At the GGA-PBEsol level, iridium replacing tantalum at the pure edge (1/2)⟨111⟩ dislocation in Ta (space group #229) (1/2⟨111⟩(110) slip system, dislocation line along ⟨112⟩, one defect every 8.0 Å along the dislocation) (remark: the same calculation in r2SCAN missed its lab check) shows a binding energy to the dislocation (positive = attractive) of 0.17 eV.
At the r2SCAN meta-GGA level, Ga on In's site at the In core of the 30° Shockley partial in InP (space group F-43m) (Burgers vector 1/6⟨112⟩, line along ⟨110⟩, glide plane (111), core structure: glide set, with its core atoms paired along the line, one defect per 16.7 Å of line) (remark: this method missed its lab check in Si) shows a defect–dislocation binding energy at E_F = E_V + 0.56 eV, positive for attraction of 0.16 eV and a defect–dislocation binding energy at E_F = E_V + 1.01 eV, positive for attraction of 0.14 eV.